Calculations on O interstitial near the amorphous La2O3/amorphous SiO2 interface (2.7 Å into the amorphous La2O3 from interface 1, bonded to 2 La + 1 O at charge 0, bonded to 3 La + 1 Si at charge -2) with TASK (remark: one site in one model; includes a wider rearrangement of the stack; the defect moves or rebonds away from this site; not converged with the cell's size; the same calculation in HSE06 missed its lab check) yield a (0/-2) charge transition level above the VBM of amorphous La2O3 of 0.78 eV.